Simulation summary

Calculations on interstitial H in InAlP2 in P-4m2 (in the growth that favours it most, with chemical potentials relative to the elements of -0.71 eV for H) with r²SCAN with HSE06 band edges (remark: a lower state may be missing; not checked against measurements) yield a formation energy at the VBM for charge state +1 of 0.85 eV, a formation energy at the VBM for charge state -1 of 3.36 eV and a defect formation energy E^f for a mid-gap Fermi level of 1.98 eV.

With r²SCAN with HSE06 band edges, we obtain for Rh on Al's site in YAl3N4 in Cm (an ordered alloy, on the 2a site with 4 N neighbours at a mean 1.95 Å, in the growth that favours it most, with chemical potentials relative to the elements of -0.1 eV for Rh and -2.23 eV for Al) (remark: the host itself is unstable; the chemical potentials are unsure; an unsure finite-size correction; not checked against measurements) a formation energy at the VBM for charge state -4 of 16.54 eV.

Calculations on Pb on C's site in Si2CN4 in Aea2 (with chemical potentials relative to the elements of 0 eV for Pb and 0 eV for C) with r²SCAN with HSE06 band edges (remark: the host itself is unstable; the chemical potentials are unsure; not converged with the cell's size; an unsure finite-size correction; not checked against measurements) yield a formation energy at the VBM for charge state -3 of 16.86 eV.

Calculations on Sb_Se in Zn₇MgSe₈ in F4̄3m (ordered-alloy host, Wyckoff position 16e, coordinated by 4 Zn atoms (mean bond length 2.47 Å), growth limit most favourable to the defect, Δμ(Sb) = -0.15 eV, Δμ(Se) = -1.7 eV vs. the elemental phases) with r²SCAN with HSE06 band edges (remark: not checked against measurements) yield a formation energy at the VBM for charge state +2 of 0.69 eV, a formation energy at the VBM for charge state +1 of 0.65 eV, a formation energy at the VBM for charge state 0 of 1.12 eV, a formation energy at the VBM for charge state -1 of 2.29 eV and a defect formation energy E^f for a mid-gap Fermi level of 1.05 eV.

Calculations on Ruᵢ in rhombohedral perovskite LAO (chemical potentials referenced to the elemental phases) with HSE06 (remark: a lower state may be missing; a hybrid suits this metal reservoir poorly; not checked against measurements) yield a formation energy at the VBM for charge state 0 of 6.81 eV.

With r²SCAN with HSE06 band edges, we obtain for Pt_Ga in AlGa₃P₄ in P4̄3m (ordered phase of the alloy, optimal growth conditions for incorporation, chemical potentials of -1.29 eV (Pt) and -0.5 eV (Ga) relative to their elemental references) (remark: not checked against measurements) a formation energy at the VBM for charge state +2 of 2.07 eV, a formation energy at the VBM for charge state +1 of 2.12 eV, a formation energy at the VBM for charge state 0 of 2.72 eV, a formation energy at the VBM for charge state -1 of 3.89 eV, a formation energy at the VBM for charge state -2 of 5.42 eV and a formation energy at the VBM for charge state -3 of 7.66 eV.

With r²SCAN+rVV10 with HSE06 band edges, we obtain for La_Mo in hexagonal molybdenum ditelluride (growth conditions chosen to minimise the dopant's formation energy, chemical potentials of -4.19 eV (La) and -0.2 eV (Mo) referenced to the elements) (remark: the defect may not keep this charge in a larger cell; not checked against measurements) a formation energy at the VBM for charge state +1 of 4.20 eV.

With r²SCAN with HSE06 band edges, we obtain for Moᵢ in zinc-blende ZnS in F4̄3m (growth conditions chosen to minimise the dopant's formation energy, Mo chemical potential 0 eV referenced to the element) (remark: a lower state may be missing; not checked against measurements) a formation energy at the VBM for charge state +2 of 1.07 eV, a formation energy at the VBM for charge state +1 of 2.70 eV, a formation energy at the VBM for charge state 0 of 5.20 eV, a formation energy at the VBM for charge state -1 of 9.23 eV and a defect formation energy E^f for a mid-gap Fermi level of 4.39 eV.

Calculations on Nb on Sb's site in stibnite Sb2S3 in Pnma (on the 4c site with 5 S neighbours at a mean 2.70 Å, with the pure elements as reservoirs) with HSE06 (remark: a hybrid suits this metal reservoir poorly; not checked against measurements) yield a formation energy at the VBM for charge state -4 of 4.96 eV.

With r²SCAN with HSE06 band edges + a polaron self-interaction correction, we obtain for Gd on Sn's site in Zn2SnO4 in P4122 (in the growth that favours it most, with chemical potentials relative to the elements of -8.25 eV for Gd and -3.41 eV for Sn) (remark: the guest's 4f shell is frozen; not checked against measurements) a formation energy at the VBM for charge state 0 of 3.36 eV.

Calculations on Agᵢ in AlGaSb₂ in P4̄m2 (ordered alloy, under the most favorable growth conditions for the defect, Δμ_Ag = 0 eV relative to the elemental phase) with r²SCAN+rVV10 with HSE06 band edges (remark: a lower state may be missing; the guest may have taken a host atom's site; not checked against measurements) yield a formation energy at the VBM for charge state -1 of 2.61 eV.

Calculations on Znᵢ in normal spinel magnesium aluminum oxide (growth conditions chosen to minimise the dopant's formation energy, Zn chemical potential 0 eV referenced to the element) with r²SCAN with HSE06 band edges (remark: a lower state may be missing; not checked against measurements) yield a formation energy at the VBM for charge state +2 of -3.39 eV, a formation energy at the VBM for charge state +1 of 2.71 eV, a formation energy at the VBM for charge state 0 of 8.79 eV, a formation energy at the VBM for charge state -1 of 15.99 eV, a formation energy at the VBM for charge state -2 of 22.80 eV and a defect formation energy E^f for a mid-gap Fermi level of 3.79 eV.

Calculations on Nᵢ in BiSbTe₃ in P2/m (ordered alloy, under the most favorable growth conditions for the defect, Δμ_N = -1.03 eV relative to the elemental phase) with r²SCAN+rVV10 with HSE06 band edges (remark: an unsure finite-size correction; a lower state may be missing; not checked against measurements) yield a formation energy at the VBM for charge state -1 of 3.58 eV, a formation energy at the VBM for charge state -3 of 4.85 eV and a defect formation energy E^f for a mid-gap Fermi level of 3.28 eV.

With r²SCAN+rVV10 with HSE06 band edges, we obtain for vanadium (V, which isn't a vacancy) on As's site in monoclinic As2Se3 in P21/c (on the 4e site with 3 Se neighbours at a mean 2.42 Å, in the growth that favours it most, with chemical potentials relative to the elements of -2.22 eV for V and 0 eV for As) (remark: not checked against measurements) a formation energy at the VBM for charge state +2 of 0.94 eV, a formation energy at the VBM for charge state +1 of 0.82 eV, a formation energy at the VBM for charge state 0 of 1.38 eV, a formation energy at the VBM for charge state -1 of 2.73 eV, a formation energy at the VBM for charge state -2 of 4.83 eV and a defect formation energy E^f for a mid-gap Fermi level of 1.38 eV.

Calculations on Ba_Ga in AlGa₇As₈ in F4̄3m (ordered alloy, 24g, 4 As first neighbours averaging 2.46 Å, elemental-reservoir limit with zero chemical potential offsets) with HSE06 (remark: not converged with the cell's size; not checked against measurements) yield a formation energy at the VBM for charge state +1 of 1.34 eV.

Calculations on Liᵢ in Ge₄SeS₃ in P1̄ (ordered alloy, under the most favorable growth conditions for the defect, Δμ_Li = -2.18 eV relative to the elemental phase) with r²SCAN+rVV10 with HSE06 band edges (remark: a lower state may be missing; not checked against measurements) yield a formation energy at the VBM for charge state +1 of 0.57 eV and a defect formation energy E^f for a mid-gap Fermi level of 1.38 eV.

With r²SCAN with HSE06 band edges, we obtain for Co on Al's site in alpha-AlF3 in R-3c (in the growth that favours it most, with chemical potentials relative to the elements of -3.11 eV for Co and -9.88 eV for Al) (remark: an unsure finite-size correction; not checked against measurements) a formation energy at the VBM for charge state -2 of 16.48 eV.

Calculations on Li_Al in zinc-blende aluminium phosphide in F4̄3m (growth conditions chosen to minimise the dopant's formation energy, chemical potentials of -1.19 eV (Li) and -1.38 eV (Al) referenced to the elements) with r²SCAN with HSE06 band edges + a polaron self-interaction correction (remark: not checked against measurements) yield a formation energy at the VBM for charge state -1 of 3.40 eV and a defect formation energy E^f for a mid-gap Fermi level of 2.26 eV.

With r²SCAN with HSE06 band edges + a hydrogenic model with r²SCAN's band mass, we obtain for Li_Pb in tetragonal PTO in P4mm (growth conditions chosen to minimise the dopant's formation energy, chemical potentials of -3.05 eV (Li) and -1.59 eV (Pb) referenced to the elements) (remark: not checked against measurements) a formation energy at the VBM for charge state 0 of 1.72 eV.

With r²SCAN with HSE06 band edges, we obtain for Ga_Zr in ZrO₂ (zirconium dioxide) in P4₂/nmc (growth conditions chosen to minimise the dopant's formation energy, chemical potentials of -3.57 eV (Ga) and -8.96 eV (Zr) referenced to the elements) (remark: not checked against measurements) a formation energy at the VBM for charge state +1 of 0.38 eV.

Calculations on Crᵢ in cubic boron phosphide (growth conditions chosen to minimise the dopant's formation energy, Cr chemical potential -0.51 eV referenced to the element) with r²SCAN with HSE06 band edges (remark: a lower state may be missing; not checked against measurements) yield a formation energy at the VBM for charge state +1 of 3.86 eV, a formation energy at the VBM for charge state 0 of 4.62 eV, a formation energy at the VBM for charge state -1 of 6.59 eV, a formation energy at the VBM for charge state -2 of 9.23 eV and a defect formation energy E^f for a mid-gap Fermi level of 4.62 eV.

With r²SCAN+rVV10 with HSE06 band edges + a polaron self-interaction correction, we obtain for Zr_Al in Al₄Sb₃As in P4̄3m (ordered phase of the alloy, optimal growth conditions for incorporation, chemical potentials of -1.66 eV (Zr) and -0.15 eV (Al) relative to their elemental references) (remark: not checked against measurements) a formation energy at the VBM for charge state 0 of 2.60 eV.

With r²SCAN+rVV10 with HSE06 band edges, we obtain for Ti on Hf's site in 1T-HfS2 in P-3m1 (in the growth that favours it most, with chemical potentials relative to the elements of -3.15 eV for Ti and -4 eV for Hf) (remark: the defect may not keep this charge in a larger cell; not checked against measurements) a formation energy at the VBM for charge state -2 of 3.91 eV.

With r²SCAN with HSE06 band edges, we obtain for Sc_Ti in rhombohedral BTO (growth conditions chosen to minimise the dopant's formation energy, chemical potentials of -8.01 eV (Sc) and -8.56 eV (Ti) referenced to the elements) (remark: not checked against measurements) a formation energy at the VBM for charge state +1 of 0.79 eV, a formation energy at the VBM for charge state -1 of 1.69 eV and a defect formation energy E^f for a mid-gap Fermi level of -0.29 eV.

Calculations on Pb_As in monoclinic arsenic tritelluride (at the 4i position with 3 Te nearest neighbours, average bond length 2.67 Å, with elemental reservoirs) with HSE06 (remark: not converged with the cell's size; not checked against measurements) yield a formation energy at the VBM for charge state +1 of -0.37 eV.

Calculations on Ce on Si's site in GeSi3 in P-4m2 (an ordered alloy, on the 2g site with 2 Si + 2 Ge neighbours at a mean 2.38 Å, with chemical potentials relative to the elements of 0 eV for Ce and 0 eV for Si) with r²SCAN with HSE06 band edges (remark: not converged with the cell's size; not checked against measurements) yield a formation energy at the VBM for charge state +2 of 2.09 eV, a formation energy at the VBM for charge state +1 of 1.69 eV, a formation energy at the VBM for charge state 0 of 2.20 eV, a formation energy at the VBM for charge state -1 of 2.82 eV, a formation energy at the VBM for charge state -2 of 4.26 eV and a defect formation energy E^f for a mid-gap Fermi level of 2.16 eV.

Calculations on Pb on Ga's site in luzonite Ga3AlAs4 in P-43m (an ordered alloy, in the growth that favours it most, with chemical potentials relative to the elements of -0.18 eV for Pb and -0.9 eV for Ga) with r²SCAN with HSE06 band edges (remark: not checked against measurements) yield a formation energy at the VBM for charge state +1 of 0.15 eV, a formation energy at the VBM for charge state 0 of 1.38 eV, a formation energy at the VBM for charge state -1 of 3.03 eV and a defect formation energy E^f for a mid-gap Fermi level of 0.99 eV.

With r²SCAN with HSE06 band edges, we obtain for Sr on Zr's site in PbZrO3 in Pbam (in the growth that favours it most, with chemical potentials relative to the elements of -5.67 eV for Sr and -9.04 eV for Zr) (remark: not converged with the cell's size; not checked against measurements) a formation energy at the VBM for charge state -1 of 3.98 eV.

With r²SCAN with HSE06 band edges, we obtain for La_Hf in HfO₂ (hafnia) in P4₂/nmc (growth conditions chosen to minimise the dopant's formation energy, chemical potentials of -8.22 eV (La) and -9.07 eV (Hf) referenced to the elements) (remark: not checked against measurements) a formation energy at the VBM for charge state +1 of 1.19 eV.

Calculations on interstitial C in Zn4SeS3 in P-43m (an ordered alloy, in the growth that favours it most, with chemical potentials relative to the elements of 0 eV for C) with r²SCAN with HSE06 band edges (remark: a lower state may be missing; the defect may not keep this charge in a larger cell; an unsure finite-size correction; not checked against measurements) yield a formation energy at the VBM for charge state +3 of 3.49 eV.

Calculations on Ptᵢ in HfZrO₄ (HZO) in Cmmm (chemical potentials referenced to the elemental phases) with HSE06 (remark: a lower state may be missing; a hybrid suits this metal reservoir poorly; not checked against measurements) yield a formation energy at the VBM for charge state -4 of 22.91 eV.

Calculations on vanadium on the hafnium site in HfSiO₄ (hafnium orthosilicate) in I4₁/amd (growth conditions chosen to minimise the dopant's formation energy, chemical potentials of -4.04 eV (V) and -7.79 eV (Hf) referenced to the elements) with r²SCAN with HSE06 band edges (remark: not checked against measurements) yield a formation energy at the VBM for charge state +1 of 0.11 eV, a formation energy at the VBM for charge state 0 of 1.89 eV, a formation energy at the VBM for charge state -1 of 4.81 eV, a formation energy at the VBM for charge state -2 of 9.96 eV and a defect formation energy E^f for a mid-gap Fermi level of 1.19 eV.